[HSE06-D3(BJ)//r2SCAN+rVV10 with a ωB97M-V cluster correction] Si(111), with one F on each top Si atom, etch step (*Si)SiF3 + H(g) → *Si• + SiHF3(g) (H• breaking the last Si-Si back bond; once the site has reacted with 2 F2), 1.15 nm² cell (remark: not checked against measurements; an adsorbed atom starts beneath the surface): adsorption energy of the reactant in the initial state, negative when bound = 0.04 eV, energy change of reaction, separated reactants to products after desorption = -2.18 eV
[RPBE//r2SCAN+rVV10] amorphous SiO2 functionalized with Si-CH3 at 4.1 groups per nm², etch step (*O)2Si(CH3)2 + H2O(g) → (*O)2Si(CH3)(OH) + CH4(g) (H2O replacing CH3), Si site with initial bond lengths Si-O 1.64, 1.65 Å and Si-C 1.84, 1.85 Å, breaking the 1.85 Å bond, 1.45 nm² cell (remark: not checked against measurements; one patch of a glass that a learned potential made; one site of one small amorphous model): energy of adsorption before reaction (negative = favourable) = -0.04 eV, reaction energy ΔE at the most favourable site found (isolated reactants to isolated products) = -1.97 eV